DFT results

## IrNdBa2O6 (space group Fm-3m)
r2SCAN meta-GGA results
ε″ (interband, 0.5 eV): 1.6
ε″ (interband, 0.75 eV): 0.26
ε″ (interband, 1 eV): 0.05
ε″ (interband, 1.25 eV): 0.00
ε″ (interband, 1.5 eV): 0.00
ε″ (interband, 2 eV): 0.25

## Ga2GeBi (space group I-42d)
r2SCAN+rVV10 results
elastic shear modulus: 9.5 GPa
Young modulus: 26.8 GPa
Poisson's ratio: 0.42
mass density: 6.53 g/cm^3
bulk modulus of elasticity: 53.0 GPa
elastic anisotropy (universal index): 2.0

## C10H9BrN2O3 (space group P-1)
r2SCAN+rVV10 results
Br-site Vzz: 74.7 ×10²¹ V/m²
EFG asymmetry parameter η at the Br site: 0.09
unsigned quadrupole coupling constant (QCC) of Br: 558 MHz
max. NQR freq. (Br): 279 MHz

## NiSmSb2 (space group P4/nmm)
r2SCAN meta-GGA results
minimum Ni–Sb interatomic distance: 2.53 angstrom
dNN(Sb–Sb): 3.09 angstrom
minimum Sm–Ni interatomic distance: 3.19 angstrom